Computed values

Compound	Symmetry	Method	Elastic constant C11 [GPa]	Elastic constant C12 [GPa]	Elastic constant C13 [GPa]	Elastic constant C33 [GPa]	Elastic constant C44 [GPa]	Elastic constant C14 [GPa]
PbTa₂V₂O₁₁	R3̄m	DFT (r2SCAN)	191	92.7	69.8	139	36.1	10.6